Computed values

interstitial H near the interface of nitrided SiO2 on Si(110), interface 1, 9.4 Å deep in Si, 2 bonded Si neighbours when charged +1, 1 when charged -1; HISS (remark: one site in one model; its depth differs with its charge; the same calculation in HSE06 missed its lab check); thermodynamic transition level ε(+1/-1) relative to the Si valence band maximum: 1.08 eV
an O vacancy near the interface of HfO2/SiO2 on Si(110), 1.2 Å into the amorphous SiO2 from interface 1, the upper (110) face of Si against SiO2, at a site bonded to 2 Si; r2SCAN meta-GGA (remark: one site in one model; one charge is only metastable; the defect moves or rebonds away from this site; not converged with the cell's size; the same calculation in HSE06 missed its lab check); thermodynamic transition level ε(+1/0) relative to the Si valence band maximum: -1.36 eV